First-principles data

hydroxylated α-cristobalite SiO₂(101) with 4.9 single silanols per nm², reaction O-BEt2* + O3 → O-BEt(OOOEt)* (oxidant's insertion; following O-H* + BEt3 → O-BEt2* + C2H6; the grafted B is bonded to one O of the surface), A = 1.63 nm² per surface cell by HSE06-D3(BJ)//r²SCAN+rVV10 (remark: not checked against measurements; a state may be no true minimum; an electron probably moves on adsorption; the surface has already gained unpaired spins) → adsorption energy prior to reaction, negative for binding -0.59 eV